First-principles data

## neutral Rh atom interacting with a neutral Sb atom in vacuum, lowest electronic state obtained, classical binary collision, repulsive part of the potential only, energy in the centre-of-mass frame
scalar-relativistic r2SCAN results
remark: not checked against measurements
momentum-transfer cross section (at 100 eV): 5.31 Å²
momentum-transfer cross section (at 300 eV): 3.47 Å²
momentum-transfer cross section (at 1000 eV): 1.94 Å²
momentum-transfer cross section (at 3000 eV): 1.06 Å²

## one K atom on free-standing monolayer 1H-MoTe2 with two Te vacancies, one in each face and as close as they can be
rev-vdW-DF2 on r2SCAN+rVV10 geometries results
remark: not checked against measurements; the highest hop lies on one face, not in the crossing
barrier to pass through the sheet from where it lands: 2.85 eV

## an isolated pair of neutral P and I atoms, lowest electronic state found, relative to the separate atoms
scalar-relativistic LDA results
remark: not checked against measurements
interaction energy (0.25 Å apart): 8351.4 eV
interaction energy (0.3 Å apart): 5572.6 eV
interaction energy (0.35 Å apart): 3820.1 eV
interaction energy (0.4 Å apart): 2680.2 eV
interaction energy (0.45 Å apart): 1942.9 eV
interaction energy (0.5 Å apart): 1451.5 eV

## gaseous Fe(CO)3(N2), name: tricarbonyl(dinitrogen)iron
ωB97X-D3(BJ) results
highest Hirshfeld spin population on one carbonyl ligand: 0.06
Hirshfeld spin population on the dinitrogen ligand: 0.12